Calculated properties

Compound  Space group  Functional  Result
Mn3TeO6  R-3, rhombohedral  r2SCAN+U  one-dimensional r.m.s. amplitude of vibration of manganese atoms at 298 K 0.080 angstrom; one-dimensional r.m.s. amplitude of vibration of tellurium atoms at 298 K 0.060 angstrom; one-dimensional r.m.s. amplitude of vibration of oxygen atoms at 298 K 0.086 angstrom
Sr3AgF7  Cmcm  r2SCAN  one-dimensional r.m.s. amplitude of vibration of silver atoms at 298 K 0.177 angstrom; one-dimensional r.m.s. amplitude of vibration of strontium atoms at 298 K 0.100 angstrom; one-dimensional r.m.s. amplitude of vibration of fluorine atoms at 298 K 0.128 angstrom
ZrAl3-type Pd3In  -  r2SCAN  one-dimensional r.m.s. amplitude of vibration of palladium atoms at 298 K 0.081 angstrom; one-dimensional r.m.s. amplitude of vibration of indium atoms at 298 K 0.078 angstrom
Ti5VC6  C2/m, monoclinic  r2SCAN  one-dimensional r.m.s. amplitude of vibration of titanium atoms at 298 K 0.050 angstrom; one-dimensional r.m.s. amplitude of vibration of vanadium atoms at 298 K 0.059 angstrom; one-dimensional r.m.s. amplitude of vibration of carbon atoms at 298 K 0.057 angstrom
CsTmZnTe3  Cmcm  r2SCAN+rVV10  one-dimensional r.m.s. amplitude of vibration of cesium atoms at 298 K 0.156 angstrom; one-dimensional r.m.s. amplitude of vibration of thulium atoms at 298 K 0.112 angstrom; one-dimensional r.m.s. amplitude of vibration of zinc atoms at 298 K 0.130 angstrom; one-dimensional r.m.s. amplitude of vibration of tellurium atoms at 298 K 0.113 angstrom
A-site-ordered perovskite ErCu3Fe4O12  -  r2SCAN+U  one-dimensional r.m.s. amplitude of vibration of erbium atoms at 298 K 0.107 angstrom; one-dimensional r.m.s. amplitude of vibration of copper atoms at 298 K 0.061 angstrom; one-dimensional r.m.s. amplitude of vibration of iron atoms at 298 K 0.063 angstrom; one-dimensional r.m.s. amplitude of vibration of oxygen atoms at 298 K 0.076 angstrom
Ba2I3Br  C2/m, monoclinic  r2SCAN+rVV10  one-dimensional r.m.s. amplitude of vibration of barium atoms at 298 K 0.160 angstrom; one-dimensional r.m.s. amplitude of vibration of iodine atoms at 298 K 0.170 angstrom; one-dimensional r.m.s. amplitude of vibration of bromine atoms at 298 K 0.157 angstrom
ZnCoON  P4/nmm, tetragonal  r2SCAN  one-dimensional r.m.s. amplitude of vibration of zinc atoms at 298 K 0.100 angstrom; one-dimensional r.m.s. amplitude of vibration of cobalt atoms at 298 K 0.075 angstrom; one-dimensional r.m.s. amplitude of vibration of oxygen atoms at 298 K 0.088 angstrom; one-dimensional r.m.s. amplitude of vibration of nitrogen atoms at 298 K 0.085 angstrom